* NiBaO3 (space group #186): PBEsol+U mean electronic relative permittivity 6.114, long-wavelength refractive index (mean over directions) 2.473
* ZrHfCa2SbP3 (space group #6): PBEsol longitudinal speed of sound in a polycrystal 5.127 km/s, transverse speed of sound in a polycrystal 2.951 km/s, elastic Debye temperature 348.7 K
* Li3Cl2At (space group #44): PBEsol+SOC (remark: doubtful: it includes the strain energy of another functional's geometry) formation energy -1.51 eV per atom
* Se2O (space group #5): r²SCAN+D4 (remark: doubtful: it relaxed to a cell whose proportions differ from the given one's by over 8%) volume 20.1 Å³ per atom